DFT results

Calculations on Sr₂Pt₄Ga₃As in P4̄m2 with DFT (r2SCAN) yield an optical absorption per unit volume of a small spherical particle in water between 400 and 700 nm of 25 μm²/μm³ and an optical absorption per unit volume of a small spherical particle in water between 700 and 1350 nm of 4.2 μm²/μm³.
Calculations on Cu3Ag in P63/mmc with DFT (r2SCAN) yield an optical absorption per unit volume of a small spherical particle in water between 400 and 700 nm of 25 μm²/μm³ and an optical absorption per unit volume of a small spherical particle in water between 700 and 1350 nm of 2.4 μm²/μm³.
With DFT (r2SCAN), we obtain for TiNiGe in Pnma an optical absorption per unit volume of a small spherical particle in water between 400 and 700 nm of 15 μm²/μm³ and an optical absorption per unit volume of a small spherical particle in water between 700 and 1350 nm of 4.2 μm²/μm³.
With DFT (r2SCAN), we obtain for TaPd₂Ag in P4/mmm an optical absorption per unit volume of a small spherical particle in water between 400 and 700 nm of 18 μm²/μm³ and an optical absorption per unit volume of a small spherical particle in water between 700 and 1350 nm of 4.5 μm²/μm³.
With DFT (r2SCAN), we obtain for PrCu2Sn2 in P4/nmm an optical absorption per unit volume of a small spherical particle in water between 400 and 700 nm of 15 μm²/μm³ and an optical absorption per unit volume of a small spherical particle in water between 700 and 1350 nm of 6.7 μm²/μm³.
With DFT (r2SCAN), we obtain for CaAgSi₂ in Pnma an optical absorption per unit volume of a small spherical particle in water between 400 and 700 nm of 13 μm²/μm³ and an optical absorption per unit volume of a small spherical particle in water between 700 and 1350 nm of 7.7 μm²/μm³.
Calculations on AgIn₅Te₈ in F4̄3m with r2SCAN+rVV10 yield an optical absorption per unit volume of a small spherical particle in water between 400 and 700 nm of 6.2 μm²/μm³ and an optical absorption per unit volume of a small spherical particle in water between 700 and 1350 nm of 2.1 μm²/μm³.
Calculations on Hf₂Au₂Zn₁₅ in R3̄m with DFT (r2SCAN) yield an optical absorption per unit volume of a small spherical particle in water between 400 and 700 nm of 11 μm²/μm³ and an optical absorption per unit volume of a small spherical particle in water between 700 and 1350 nm of 5.1 μm²/μm³.